[r²SCAN+rVV10] Cu2MgGeTe4 in I-42m, (101) surface, ending in half a plane of Mg over Te: surface formation energy = 0.56 J m⁻²
[r2SCAN meta-GGA] monoclinic Bi2Te2O5(TeO3)2, (001)-oriented surface, top layer O, then a half-occupied layer of Te4O2 and O: surface formation energy = 0.24 J m⁻²
[r²SCAN+rVV10] Ba2SbTeSe5 in Cmc21, (100) surface, ending in Ba2SbTeSe5 over Ba2SbTeSe5: surface formation energy = 0.47 J m⁻²
[r2SCAN meta-GGA] YRh2Si2 in I4/mmm, (001)-oriented surface, top layer a half-occupied layer of Y, then Si: surface formation energy = 1.75 J m⁻²
[r²SCAN+rVV10] rock-salt SnSb in Fm-3m, (110) surface, ending in half a plane of SnSb over SnSb: surface formation energy = 0.65 J m⁻²
[r2SCAN meta-GGA] scheelite-type scandium vanadate, (101)-oriented surface, top layer ScO, then O: surface formation energy = 0.94 J m⁻²
[r2SCAN meta-GGA] cubic perovskite BaNbO3 in Pm-3m, (110) surface, ending in half a plane of O over BaNbO: surface formation energy = 1.52 J m⁻²
[r2SCAN meta-GGA] Zr6MnTe2 in P-62m, (10-10)-oriented surface, top layer Zr, then Te: surface formation energy = 1.11 J m⁻²
[r²SCAN+U] Zn2WO4 in C2/c, (010)-oriented surface, top layer 2 O, then 2 Zn: surface formation energy = 0.29 J m⁻²
[r2SCAN meta-GGA] Zr2Fe3Si in P6_3/mmc, (0001)-oriented surface, top layer a half-occupied layer of Si, then Zr: surface formation energy = 2.48 J m⁻²
[r2SCAN meta-GGA] Li2BaSi in Pmmn, (010) surface, ending in Li over BaSi: surface formation energy = 0.58 J m⁻²
[r2SCAN meta-GGA] GaAlS3 in Cc, (010)-oriented surface, top layer GaS (out of GaAlS3), then AlS2 (out of GaAlS3) and GaAlS3: surface formation energy = 0.58 J m⁻²